Computed values

compound, space group, functional, remark, harmonic mean of the directional hole effective masses [m_0]
C18H16Cl2N4Pd, P-1, r2SCAN+D3(BJ), doubtful, 6.714